With r2SCAN+rVV10, we obtain for lead magnesium sulfide (Pb$_4$MgS$_5$) (#12) a ρ of 6.86 g/cm^3 and a cohesive energy per atom of 3.80 eV per atom. Calculations on MgIr$_2$Sn$_2$ intermetallic (#164) with r2SCAN meta-GGA yield a ρ of 11.41 g/cm^3, a cohesive energy per atom of 4.82 eV per atom and a density of states at the Fermi level of 0.375 per eV per atom.